Simulation summary

| Crystal | Symmetry | observed | Functional | Result |
|---|---|---|---|---|
| CdPd3Zr2 | No. 99 | - | phonons alone in r²SCAN, at 300 K | electron mean free path λ at 300 K (r2SCAN, with any SOC correction) 8.1 nm; phonon contribution to the electrical resistivity at 300 K at the r2SCAN level, with any spin-orbit coupling (SOC) correction included 28.87 μΩ·cm |
| Ti3Hf2C4 | No. 12 | - | the Boltzmann equation for a metal (on r²SCAN's electron-phonon coupling, with PBEsol's spin-orbit correction) | electron mean free path λ at 300 K (r2SCAN, with any SOC correction) 11.6 nm; phonon contribution to the electrical resistivity at 300 K at the r2SCAN level, with any spin-orbit coupling (SOC) correction included 18.61 μΩ·cm; line resistivity at 8 nm linewidth and 300 K (square cross-section, r2SCAN with any spin-orbit coupling correction) 31.6 μΩ·cm; Drude relaxation time at 300 K 21.54 fs; resistivity along the most resistive direction divided by that along the least resistive (r²SCAN, any spin-orbit correction included) 2.45; lowest principal value of ρ_e-ph at 300 K from r2SCAN with any correction for spin-orbit interaction 14.01 μΩ·cm |
| Cd2Pd6B | No. 225 | - | phonons alone in r²SCAN, at 300 K | electron mean free path λ at 300 K (r2SCAN, with any SOC correction) 27.0 nm; ρ_ph(300 K) 6.34 μΩ·cm |
| Ti2GaC MAX phase | P63/mmc | - | phonons alone in r²SCAN, at 300 K | electron mean free path λ at 300 K (r2SCAN, with any SOC correction) 11.7 nm; ρ_ph(300 K) 14.70 μΩ·cm |
| Ti4CN | No. 14 | - | phonons alone in r²SCAN, at 300 K | electron mean free path λ at 300 K (r2SCAN, with any SOC correction) 5.0 nm; phonon contribution to the electrical resistivity at 300 K at the r2SCAN level, with any spin-orbit coupling (SOC) correction included 29.86 μΩ·cm |
| Ga2Mg5 | No. 72 | - | phonons alone in r²SCAN, at 300 K | electron mean free path λ at 300 K (r2SCAN, with any SOC correction) 10.0 nm; phonon contribution to the electrical resistivity at 300 K at the r2SCAN level, with any spin-orbit coupling (SOC) correction included 16.66 μΩ·cm |
| In3La | No. 221 | - | phonons alone in r²SCAN, at 300 K | electron mean free path λ at 300 K (r2SCAN, with any SOC correction) 7.4 nm; phonon contribution to the electrical resistivity at 300 K at the r2SCAN level, with any spin-orbit coupling (SOC) correction included 18.19 μΩ·cm |
| Al4Hf2C5 | No. 166 | - | the Boltzmann equation for a metal (on r²SCAN's electron-phonon coupling, with PBEsol's spin-orbit correction) | electron mean free path λ at 300 K (r2SCAN, with any SOC correction) 7.8 nm; ρ_ph(300 K) 56.05 μΩ·cm; line resistivity at 8 nm linewidth and 300 K (square cross-section, r2SCAN with any spin-orbit coupling correction) 68.7 μΩ·cm; Drude momentum relaxation time of electrons at 300 K in r2SCAN, with any spin-orbit coupling correction included 16.4 fs; resistivity along the most resistive direction divided by that along the least resistive (r²SCAN, any spin-orbit correction included) 5.05; lowest principal value of ρ_e-ph at 300 K from r2SCAN with any correction for spin-orbit interaction 41.06 μΩ·cm |
| Sc3Te2Se2 | No. 12 | - | the Boltzmann equation for a metal (on r²SCAN's electron-phonon coupling, with PBEsol's spin-orbit correction) | electron mean free path λ at 300 K (r2SCAN, with any SOC correction) 7.8 nm; ρ_ph(300 K) 40.32 μΩ·cm; line resistivity at 8 nm linewidth and 300 K (square cross-section, r2SCAN with any spin-orbit coupling correction) 53.0 μΩ·cm; Drude momentum relaxation time of electrons at 300 K in r2SCAN, with any spin-orbit coupling correction included 14.8 fs; resistivity along the most resistive direction divided by that along the least resistive (r²SCAN, any spin-orbit correction included) 1.84; lowest principal value of ρ_e-ph at 300 K from r2SCAN with any correction for spin-orbit interaction 31.21 μΩ·cm |
| TlZr3O | No. 63 | - | the Boltzmann equation for a metal (on r²SCAN's electron-phonon coupling, with PBEsol's spin-orbit correction) | electron mean free path λ at 300 K (r2SCAN, with any SOC correction) 3.1 nm; phonon contribution to the electrical resistivity at 300 K at the r2SCAN level, with any spin-orbit coupling (SOC) correction included 73.99 μΩ·cm; line resistivity at 8 nm linewidth and 300 K (square cross-section, r2SCAN with any spin-orbit coupling correction) 48.2 μΩ·cm; Drude momentum relaxation time of electrons at 300 K in r2SCAN, with any spin-orbit coupling correction included 7.6 fs; ratio of the resistivity along the least conductive direction to that along the most conductive 3.78; phonon contribution to the resistivity at T = 300 K along the best-conducting axis 38.59 μΩ·cm |
| RbAu3Sn4 | P4/mmm | - | the Boltzmann equation for a metal (on r²SCAN's electron-phonon coupling, with PBEsol's spin-orbit correction) | electron mean free path λ at 300 K (r2SCAN, with any SOC correction) 5.5 nm; phonon contribution to the electrical resistivity at 300 K at the r2SCAN level, with any spin-orbit coupling (SOC) correction included 33.78 μΩ·cm; line resistivity at 8 nm linewidth and 300 K (square cross-section, r2SCAN with any spin-orbit coupling correction) 44.2 μΩ·cm; Drude momentum relaxation time of electrons at 300 K in r2SCAN, with any spin-orbit coupling correction included 6.2 fs; ratio of the resistivity along the least conductive direction to that along the most conductive 3.18; phonon contribution to the resistivity at T = 300 K along the best-conducting axis 26.06 μΩ·cm |
| AlZrHf2N | No. 63 | - | the Boltzmann equation for a metal (on r²SCAN's electron-phonon coupling, with PBEsol's spin-orbit correction) | electron mean free path λ at 300 K (r2SCAN, with any SOC correction) 5.5 nm; ρ_ph(300 K) 29.42 μΩ·cm; line resistivity at 8 nm linewidth and 300 K (square cross-section, r2SCAN with any spin-orbit coupling correction) 18.9 μΩ·cm; Drude momentum relaxation time of electrons at 300 K in r2SCAN, with any spin-orbit coupling correction included 11.3 fs; resistivity along the most resistive direction divided by that along the least resistive (r²SCAN, any spin-orbit correction included) 9.01; lowest principal value of ρ_e-ph at 300 K from r2SCAN with any correction for spin-orbit interaction 13.93 μΩ·cm |
| V2La3N6 | No. 139 | - | phonons alone in r²SCAN, at 300 K | electron mean free path λ at 300 K (r2SCAN, with any SOC correction) 4.9 nm; ρ_ph(300 K) 73.85 μΩ·cm |
| Sc4GaS3 | I4/mmm | - | phonons alone in r²SCAN, at 300 K | electron mean free path λ at 300 K (r2SCAN, with any SOC correction) 11.5 nm; ρ_ph(300 K) 23.53 μΩ·cm |
| anti-CdI2-type Ti2O | - | - | phonons alone in r²SCAN, at 300 K | electron mean free path λ at 300 K (r2SCAN, with any SOC correction) 8.4 nm; phonon contribution to the electrical resistivity at 300 K at the r2SCAN level, with any spin-orbit coupling (SOC) correction included 19.49 μΩ·cm |
| AlTa2C MAX phase | No. 194 | resistivity 25.6 μΩ cm (ceramic) | the Boltzmann equation for a metal (on r²SCAN's electron-phonon coupling, with PBEsol's spin-orbit correction) | electron mean free path λ at 300 K (r2SCAN, with any SOC correction) 9.3 nm; ρ_ph(300 K) 15.99 μΩ·cm; line resistivity at 8 nm linewidth and 300 K (square cross-section, r2SCAN with any spin-orbit coupling correction) 19.3 μΩ·cm; Drude momentum relaxation time of electrons at 300 K in r2SCAN, with any spin-orbit coupling correction included 13.0 fs; resistivity along the most resistive direction divided by that along the least resistive (r²SCAN, any spin-orbit correction included) 6.85; lowest principal value of ρ_e-ph at 300 K from r2SCAN with any correction for spin-orbit interaction 11.44 μΩ·cm |
| Zr2PbO2 | No. 139 | - | the Boltzmann equation for a metal (on r²SCAN's electron-phonon coupling, with PBEsol's spin-orbit correction) | electron mean free path λ at 300 K (r2SCAN, with any SOC correction) 2.9 nm; ρ_ph(300 K) 57.98 μΩ·cm; line resistivity at 8 nm linewidth and 300 K (square cross-section, r2SCAN with any spin-orbit coupling correction) 47.2 μΩ·cm; Drude momentum relaxation time of electrons at 300 K in r2SCAN, with any spin-orbit coupling correction included 5.7 fs; resistivity along the most resistive direction divided by that along the least resistive (r²SCAN, any spin-orbit correction included) 8.63; lowest principal value of ρ_e-ph at 300 K from r2SCAN with any correction for spin-orbit interaction 40.89 μΩ·cm |
| SnRh | No. 198 | - | the Boltzmann equation for a metal (on r²SCAN's electron-phonon coupling, with PBEsol's spin-orbit correction) | electron mean free path λ at 300 K (r2SCAN, with any SOC correction) 11.3 nm; phonon contribution to the electrical resistivity at 300 K at the r2SCAN level, with any spin-orbit coupling (SOC) correction included 51.22 μΩ·cm; line resistivity at 8 nm linewidth and 300 K (square cross-section, r2SCAN with any spin-orbit coupling correction) 112.6 μΩ·cm; Drude relaxation time at 300 K 29.1 fs; resistivity along the most resistive direction divided by that along the least resistive (r²SCAN, any spin-orbit correction included) 1.00; lowest principal value of ρ_e-ph at 300 K from r2SCAN with any correction for spin-orbit interaction 51.22 μΩ·cm |
| Sc5N4 | No. 166 | - | phonons alone in r²SCAN, at 300 K | electron mean free path λ at 300 K (r2SCAN, with any SOC correction) 10.3 nm; phonon contribution to the electrical resistivity at 300 K at the r2SCAN level, with any spin-orbit coupling (SOC) correction included 36.97 μΩ·cm |
| Al7Sr2Ge | No. 99 | - | phonons alone in r²SCAN, at 300 K | electron mean free path λ at 300 K (r2SCAN, with any SOC correction) 7.3 nm; ρ_ph(300 K) 26.56 μΩ·cm |
| Ir4TaMg3 | No. 123 | - | the Boltzmann equation for a metal (on r²SCAN's electron-phonon coupling, with PBEsol's spin-orbit correction) | electron mean free path λ at 300 K (r2SCAN, with any SOC correction) 39.4 nm; ρ_ph(300 K) 5.04 μΩ·cm; line resistivity at 8 nm linewidth and 300 K (square cross-section, r2SCAN with any spin-orbit coupling correction) 8.1 μΩ·cm; Drude momentum relaxation time of electrons at 300 K in r2SCAN, with any spin-orbit coupling correction included 44.2 fs; resistivity along the most resistive direction divided by that along the least resistive (r²SCAN, any spin-orbit correction included) 1.56; lowest principal value of ρ_e-ph at 300 K from r2SCAN with any correction for spin-orbit interaction 3.84 μΩ·cm |
| NbHfB2 | No. 38 | - | the Boltzmann equation for a metal (on r²SCAN's electron-phonon coupling, with PBEsol's spin-orbit correction) | electron mean free path λ at 300 K (r2SCAN, with any SOC correction) 9.2 nm; phonon contribution to the electrical resistivity at 300 K at the r2SCAN level, with any spin-orbit coupling (SOC) correction included 13.96 μΩ·cm; line resistivity at 8 nm linewidth and 300 K (square cross-section, r2SCAN with any spin-orbit coupling correction) 12.9 μΩ·cm; Drude momentum relaxation time of electrons at 300 K in r2SCAN, with any spin-orbit coupling correction included 14.9 fs; ratio of the resistivity along the least conductive direction to that along the most conductive 3.93; phonon contribution to the resistivity at T = 300 K along the best-conducting axis 7.28 μΩ·cm |
| GaVTiN | No. 164 | - | phonons alone in r²SCAN, at 300 K | electron mean free path λ at 300 K (r2SCAN, with any SOC correction) 6.2 nm; phonon contribution to the electrical resistivity at 300 K at the r2SCAN level, with any spin-orbit coupling (SOC) correction included 26.58 μΩ·cm |
| Rh3Ni2La | No. 191 | - | phonons alone in r²SCAN, at 300 K | electron mean free path λ at 300 K (r2SCAN, with any SOC correction) 3.8 nm; phonon contribution to the electrical resistivity at 300 K at the r2SCAN level, with any spin-orbit coupling (SOC) correction included 25.18 μΩ·cm |